Simulation summary

* Ti0.75V0.25O2 (space group Pbca), random alloy: r2SCAN E_f -3.14 eV atom⁻¹
* La3Ir0.375Nb0.625O7 (space group Cmcm, #63), randomly mixed alloy: r2SCAN E_f -3.31 eV atom⁻¹
* Cu0.5Zn0.5WO4 (space group P2/c, #13), randomly mixed alloy: r2SCAN (remark: The cell didn't keep the structure that is given, since it was strained by 4%, so its values are those of a distorted form) E_f -1.96 eV atom⁻¹
* Rh1.5Al0.5O3 (space group R-3c, #167), randomly mixed alloy: r2SCAN E_f -1.46 eV atom⁻¹
* Mn0.267V0.733B (space group Cmcm, #63), randomly mixed alloy: r2SCAN E_f -0.76 eV atom⁻¹
* Sr1.5Ca0.5N (space group R-3m, #166), randomly mixed alloy: r²SCAN+rVV10 E_f -0.77 eV atom⁻¹
* BN0.077As0.923 (space group F-43m, #216), randomly mixed alloy: r2SCAN E_f -0.07 eV atom⁻¹
* Ca5Ir3O12 (space group P-62m, #189): r2SCAN E_f -2.16 eV atom⁻¹
* Nb3SeI7 (space group P3m1, #156): r²SCAN+rVV10 E_f -0.74 eV atom⁻¹
* Mg8Ga (space group I4/mmm): r2SCAN E_f -0.02 eV atom⁻¹
* Ni3Pt0.25Al0.75 (space group Pm-3m, #221), randomly mixed alloy: r2SCAN E_f -0.32 eV atom⁻¹
* La4Ir2Ag (space group R-3m, #166): r²SCAN+rVV10 E_f -0.54 eV atom⁻¹